Formula; Space group; Case; Functional; Remark; ΔEf [eV]
GeSi5; Imm2, orthorhombic; Si_i (q = 0), 30-atom cell, Si-rich; rev-vdW-DF2; doubtful: it includes the strain energy of another functional's geometry; 3.9
Hf4SnGeSi2O16; P-4m2; neutral O vacancy (site 3 of 4), 24-atom cell, from the pure elements; PBEsol; doubtful: it includes the strain energy of another functional's geometry; 3.5
perovskite KNiF3; Pm-3m, cubic; Va_F (q = 0), 40-atom cell, from the pure elements; PBE; doubtful: the cell isn't fully relaxed; 4.5
SrSiN2; P2_1/c, monoclinic; Va_N (q = 0) (3-fold site), 32-atom cell, from the pure elements; MACE-MPA-0 (machine-learned potential); -; 3.5
nickel copper indium antimonide Ni2CuInSb; P3m1, trigonal; C_i (q = 0), 30-atom cell, from the pure elements; LDA; doubtful: it includes the strain energy of another functional's geometry; 2.7
K2BrCl; P4/mmm, tetragonal; Va_K (q = 0) (next to 2 Br and 4 Cl), 32-atom cell, from the pure elements; WC; -; 5.5
GaAl6As5Sb2; Cm; neutral Cu interstitial, 42-atom cell, from the pure elements; PW91; doubtful: it includes the strain energy of another functional's geometry; 1.6
Mg2GeSiO6; R3, rhombohedral; Va_Mg (q = 0) (site 1 of 2), 40-atom cell, from the pure elements; PBEsol; -; 8.7
HfNbCN; R3m, rhombohedral; O_i (q = 0), 28-atom cell, from the pure elements; LDA; doubtful: it includes the strain energy of another functional's geometry; -0.8
GeSiO4; P2/c, monoclinic; Va_Si (q = 0), 24-atom cell, from the pure elements; PBE; -; 13.4
tantalum silicide TaSi2; P3_212, trigonal; Va_Si (q = 0) (site 1 of 2), 27-atom cell, Si-rich; PET-OMat-S (machine-learned potential); -; 1.8
orthorhombic PdSe2; Pbca, orthorhombic; Se_Pd (q = 0), 24-atom cell, Pd-rich; PET-OMat-S (machine-learned potential); doubtful: it includes the strain energy of another functional's geometry; 2.2